## rhombohedral Sr2CdCu (No. 160)
PBEsol results
resistivity times mean free path, ρλ (mean over directions): 17.27 10⁻¹⁶ Ω m²
resistivity times mean free path, ρλ (in the basal plane): 16.07 10⁻¹⁶ Ω m²
resistivity times mean free path, ρλ (along c): 20.28 10⁻¹⁶ Ω m²
Poisson's ratio (Hill average): 0.342
longitudinal speed of sound in a polycrystal: 2.726 km/s
transverse speed of sound in a polycrystal: 1.337 km/s

## orthorhombic Rb2Li2CaZnSe4 (No. 21)
evGW0@PBEsol results
theoretical band gap: 3.73 eV

## K2TlInCl8 (I-4), at 2 GPa
r2SCAN+D3(BJ)-ATM results
mean electronic relative permittivity: 2.954
long-wavelength refractive index (mean over directions): 1.719
birefringence (extraordinary less ordinary index): -0.012

## orthorhombic SrPtO3 (No. 74)
HISS results
theoretical band gap: 2.18 eV

## hexagonal In3AlO6 (No. 187)
MACE-MPA-0 (machine-learned potential) results
remark: without LO-TO splitting
highest zone-center phonon frequency: 702 cm-1

## trigonal MgYCu2Si2 (No. 164), at the lattice parameters of MgYPt2Si2
HSE06 results
density of states within about 0.2 eV of the Fermi level: 0.299 states/eV per atom

## Ta2NbV3Mn6 (Cmmm), +3% biaxial strain in the (010) plane
r²SCAN results
density of states within about 0.4 eV of the Fermi level: 0.390 states/eV per atom
energy relative to the unstrained cell: 27.70 meV/atom
mean in-plane stress, positive in tension: 10.73 GPa

## tetragonal MnSi2 (No. 123)
LDA results
net magnetic moment: 0.00 μB/atom

## orthorhombic Zn2SnO4 (No. 74)
MACE-MPA-0 (machine-learned potential) results
volume: 12.1 Å³/atom

## rhombohedral CdBe4S4Se (No. 160)
PET-MAD-S 1.6 (machine-learned potential) results
bulk modulus: 79 GPa

## Ca3Mg2Cu2As4 (P-3m1), on the lattice of Sr3Mg2Cu2As4
r²SCAN results
remark: without LO-TO splitting
highest zone-center phonon frequency: 278 cm-1

## AgLi2LaP2 (P-3m1), -1.5% uniaxial strain along [0001]
r²SCAN results
theoretical smallest direct gap: 0.746 eV

## Bi2SiO5 (Cmc21), -1% uniaxial strain along [100]
optB88-vdW results
energy relative to the unstrained cell: 0.464 meV/atom
uniaxial stress, positive in tension: -1.030 GPa

## cubic Mg3ZnO4 (No. 221), P = 15 GPa
PET-OMat-S+D3(BJ) (machine-learned potential) results
mean lattice thermal conductivity at 300 K: 42.00 W/(m K)
mean lattice thermal conductivity at 300 K with a single isotope of each element: 45.22 W/(m K)

## cubic Nb3Rh (No. 223)
SevenNet-0 (machine-learned potential) results
formation energy: -0.28 eV/atom

## CSi3 (P-3m1)
PET-OMAD-S (machine-learned potential) results
shear modulus (Hill average): 50.96 GPa
Young's modulus (Hill average): 133.2 GPa
elastic constant C11: 144.2 GPa
elastic constant C12: 81.37 GPa
elastic constant C13: 80.65 GPa
elastic constant C33: 310.3 GPa